crystal; symmetry; method; E_f [eV per atom]; experiment
ZnLuCsTe2Se; Cmcm; r²SCAN+rVV10; -1.37; -
NiMg2O4; Imma; r²SCAN+U; -2.03; -
Sn2CoMg8; C2/m; DFT (r2SCAN); -0.03; -
C12H23PSe; P-1; r²SCAN+rVV10; -0.16; -
H2SO4; C2/c; r²SCAN+rVV10; -1.23; H2SO4 (phase not stated): formation enthalpy -193.1 kcal/mol (from rhombic sulfur and gaseous elements)
Sn4Ag4Pr3; Immm; DFT (r2SCAN); -0.62; -
RbKCuF4; Cmcm; r²SCAN+U; -2.56; -
ZrLa2N2Te2; I4/mmm; DFT (r2SCAN); -1.79; -
AgPtPdFe; P4mm; DFT (r2SCAN); -0.18; -
Ag4Se2S; C2/m; DFT (r2SCAN); -0.05; -
TmCo5P3; Pnma; DFT (r2SCAN); -0.80; -
NiMg3Cl8; R-3m; r²SCAN+U+rVV10; -1.87; -
ScSi4B18C; C2/m; DFT (r2SCAN); -0.20; -
Y6Mg23Sb; Fm-3m; DFT (r2SCAN); -0.18; -
TaNb5Te12; C2/m; r²SCAN+rVV10; -0.49; -
HgAgAc; P-6m2; DFT (r2SCAN); -0.47; -